PBEsol ΔSCF on HSE06 geometries gives a Si atom (bonded to 1 H at 1.49 Å and 4 O at 1.67 to 1.75 Å; bonded to the added H; 3.5 Å into the amorphous SiO2 from the interface) at interstitial H (charge -1; 3.5 Å into the amorphous SiO2 from the interface) in a stack of N-incorporated SiO2 on 4H-SiC(11-20) (remark: atoms' shifts narrowly missed their lab check; one small model of the interface; the frozen core made Si's shifts 12% too large in test molecules; includes this model's interface dipole) a Si 2p CLS vs. the mean BE inside defect-free 4H-SiC of 0.55 eV, a Si 2p ΔBE (initial-state part, ref. mean BE inside 4H-SiC without the defect) of -0.75 eV and a core-hole relaxation contribution to the Si 2p chemical shift vs. the defect-free 4H-SiC interior average of 1.30 eV.